Computed values

crystal  space group  system  functional  E_vac − EF [eV]  measured
Ti3O (10-10) surface  R-3c, #167  -  DFT (r2SCAN)  3.24  -
Pb2FeOsO6 (001) surface  Imma, #74  -  DFT (r2SCAN)  3.47  -
MnFe3Ga  P21/m  (11-1) surface  DFT (r2SCAN)  3.82  -
RhGa3  Cmcm  (011) surface  DFT (r2SCAN)  4.30  -
YGeI (0001) surface  P-3m1, #164  -  DFT (r2SCAN)  3.93  -
beta-PrIr2Si2 (101) surface  -  -  DFT (r2SCAN)  3.37  -
ThNiCuSi2 (116) surface  I-4m2, #119  non-spin-polarized  DFT (PBEsol)  3.80  -
Ti2PTe2  R-3m  (0001) surface  r²SCAN+rVV10  5.09  -
Y3Se2S (001) surface  Immm, #71  -  DFT (r2SCAN)  2.52  -
YNbB4 (031) surface  Pmmm, #47  -  DFT (r2SCAN)  3.45  -
SrMg2 Laves phase (10-12) surface  -  -  DFT (r2SCAN)  2.74  -
ThPa2Te2 (105) surface  I4/mmm, #139  -  r²SCAN+rVV10  3.15  -
LiMgGa (201) surface  Pnma, #62  -  DFT (r2SCAN)  2.95  -
MnAl6C4 (10-10) surface  P-3m1, #164  -  DFT (r2SCAN)  3.75  -
DyMgB4  Cmmm  (021) surface  DFT (r2SCAN)  3.86  -
Mg5Tl2Ga (321) surface  I4/mcm, #140  -  DFT (r2SCAN)  3.81  -
KBaCu2Sb2 (100) surface  Pnnm, #58  -  r²SCAN+rVV10  3.94  -
ScTi4C4O (100) surface  P42/m, #84  -  DFT (r2SCAN)  2.70  -
In4Se (312) surface  I4/m, #87  -  r²SCAN+rVV10  4.08  -
hexagonal C40 TiSi2 (10-10) surface  -  -  DFT (r2SCAN)  3.82  TiSi2 (Fddd): work function 3.95 eV
KGa3Al2SnP6  P3m1  (11-20) surface  DFT (r2SCAN)  4.61  -
Sc3ZrN4 (201) surface  Cmmm, #65  -  DFT (r2SCAN)  2.26  -
Sr3LaO4 (105) surface  I4/mmm, #139  -  DFT (r2SCAN)  2.78  -
LiNiGa (0001) surface  P-3m1, #164  non-spin-polarized  DFT (r2SCAN)  3.30  -